compound; system; method; remark; transition level above valence band of Si0.25Ge0.75 (+1/-1) [eV]; transition level above valence band of Si0.25Ge0.75 (0/-1) [eV]
interstitial H near the interface of SiO2 on relaxed Si0.25Ge0.75(001); within amorphous SiO₂, 5.7 Å off interface 2, attached to 1 O in charge state q = +1, to 1 Si in charge state q = -1; TASK; "one site in one model; one charge is only metastable; its depth differs with its charge; the same calculation in HSE06 missed its lab check"; -0.20; -0.82